With PBEsol, we obtain for a V$_\text{Si}$[0] center (site 3 of 9) in Si$_9$C (R3m, no. 160) (calculated in a cell of 40 atoms) a mean outward shift of the defect site's first shell of neighbours of -0.107 Å and a largest shift of a host atom of 0.465 Å.
Calculations on a V$_\text{Al}$[0] center (site 1 of 3) in InAlN$_2$ (P3m1, no. 156) (calculated in a cell of 36 atoms) with PBEsol yield a mean outward shift of the defect site's first shell of neighbours of 0.420 Å and a largest shift of a host atom of 0.482 Å.
With PBE, we obtain for a neutral In vacancy (next to 3 As and 1 P) in In3Ga2PAs4 (Cm) (30-atom cell) a mean outward shift of the defect site's first shell of neighbours of -0.349 Å and a largest shift of a host atom of 0.413 Å.
With PBEsol, we obtain for a neutral N vacancy in ZrTiN2 (R-3m) (28-atom cell) a mean outward shift of the defect site's first shell of neighbours of 0.086 Å and a largest shift of a host atom of 0.121 Å.
With PBEsol, we obtain for a neutral O vacancy (next to 1 Nb and 1 Zr) in Ba2ZrNbO6 (P4/mmm) (30-atom cell) a mean outward shift of the defect site's first shell of neighbours of 0.007 Å and a largest shift of a host atom of 0.055 Å.
Calculations on a Ni$_\text{Ti}$[0] center (site 2 of 2) in Ti$_2$CoNiSi$_2$ (Pmn2$_1$, no. 31) (calculated in a cell of 24 atoms) with PBE yield a mean outward shift of the defect site's first shell of neighbours of -0.022 Å and a largest shift of a host atom of 0.082 Å.
Calculations on a Ga$_\text{P}$[0] center in Ga$_4$As$_3$P (P$\bar{4}$3m, no. 215) (calculated in a cell of 32 atoms) with PBEsol yield a mean outward shift of the defect site's first shell of neighbours of 0.052 Å and a largest shift of a host atom of 0.052 Å.
With LDA, we obtain for a neutral W vacancy in PbWO4 (C2/c) (24-atom cell) a mean outward shift of the defect site's first shell of neighbours of 0.878 Å and a largest shift of a host atom of 1.063 Å.
Calculations on a V$_\text{Mg}$[0] center in MgRuSn$_4$ (I4/mcm, no. 140) (calculated in a cell of 24 atoms) with PBE yield a mean outward shift of the defect site's first shell of neighbours of -0.070 Å and a largest shift of a host atom of 0.114 Å.
Calculations on a neutral Ga-on-Sc antisite in ScGaN2 (R-3m) (28-atom cell) with PBE yield a mean outward shift of the defect site's first shell of neighbours of -0.047 Å and a largest shift of a host atom of 0.060 Å.
With PBE+D3(BJ), we obtain for a W$_\text{Mo}$[0] center (site 2 of 2) in TaWMo$_2$Se$_8$ (Pmm2, no. 25) (calculated in a cell of 24 atoms) a mean outward shift of the defect site's first shell of neighbours of 0.002 Å and a largest shift of a host atom of 0.006 Å.
Calculations on an Al$_\text{Sc}$[0] center in Sc$_2$Ta$_2$Al$_3$ (Cmmm, no. 65) (calculated in a cell of 28 atoms) with PBEsol yield a mean outward shift of the defect site's first shell of neighbours of -0.003 Å and a largest shift of a host atom of 0.060 Å.
Calculations on an Y$_\text{Mg}$[0] center in MgY$_2$Te$_4$ (P$\bar{6}$m2, no. 187) (calculated in a cell of 28 atoms) with PBE yield a mean outward shift of the defect site's first shell of neighbours of 0.101 Å and a largest shift of a host atom of 0.218 Å.
With r²SCAN+D3(BJ), we obtain for a Se$_\text{S}$[0] center (site 2 of 4) in Mo$_3$S$_4$SeTe (Cm, no. 8) (calculated in a cell of 27 atoms) a mean outward shift of the defect site's first shell of neighbours of 0.013 Å and a largest shift of a host atom of 0.040 Å.
Calculations on a V$_\text{Ag}$[0] center in Ag$_3$Zn (Pm$\bar{3}$m, no. 221) (calculated in a cell of 32 atoms) with PBEsol yield a mean outward shift of the defect site's first shell of neighbours of -0.049 Å and a largest shift of a host atom of 0.070 Å.
Calculations on a Ni$_\text{B}$[0] center in dinickel boride (Ni$_2$B) (I4/mcm, no. 140) (calculated in a cell of 24 atoms) with PBE yield a mean outward shift of the defect site's first shell of neighbours of 0.100 Å and a largest shift of a host atom of 0.141 Å.